optB88-vdW gives SnCdK$_2$S$_4$ [I$\bar{4}$] a formation enthalpy of -1.0 eV/atom.
PET-OMat-S (machine-learned potential) predicts that PdSnTe$_3$S [Cm] (remark: doubtful: it includes the strain energy of another functional's geometry) has a formation enthalpy of -0.2 eV/atom.
hybrid DFT (HSE06) predicts that ordered AlP$_{0.2}$Sb$_{0.8}$ [R3m] has a formation enthalpy of -0.3 eV/atom.
RPA@r2SCAN predicts that CdFe2SiP [I4mm] has a formation enthalpy of -0.1 eV/atom.
vdW-DF3-opt2 predicts that HfZrCu2 [P4mm] has a formation enthalpy of -0.2 eV/atom.
PET-OMat-S (machine-learned potential) predicts that Ga3AlN2As2 [R3m] has a formation enthalpy of -0.2 eV/atom.
DFT (r2SCAN) predicts that EuLa$_3$Po$_4$ [Pm$\bar{3}$m] has a formation enthalpy of -1.5 eV/atom.
DFT (PBEsol) predicts that Ti$_2$Zr$_3$HfN$_6$ [P$\bar{3}$m1] has a formation enthalpy of -1.9 eV/atom.
PET-OMAD-S+D3(BJ) (machine-learned potential) predicts that Ba2Ca4P2SbAs [I4mm] has a formation enthalpy of -1.0 eV/atom.
WC gives ordered Ta$_{0.625}$Nb$_{0.375}$ [P4/mmm] (remark: doubtful: it includes the strain energy of another functional's geometry) a formation enthalpy of 0.0 eV/atom.
DFT (LDA) predicts that NbHfCN [P4/mmm] has a formation enthalpy of -1.4 eV/atom.
PBEsol+D3(BJ) predicts that I$_3$F [Cmc2$_1$] has a formation enthalpy of -0.9 eV/atom.